Simulation summary

Q: What does r²SCAN give for the point defect Cl$_\text{i}$ in trimolybdenum silicide (Mo$_{3}$Si) (Pm$\bar{3}$n) (lowest-energy site, Cl coordinated by 1 Si and 3 Mo)?
A: The d$_{min}$(Cl-Si) is 2.03 angstrom, the d$_{min}$(Cl-Mo) is 2.24 angstrom and the distance from Cl to the nearest ideal Si lattice site is 1.39 angstrom.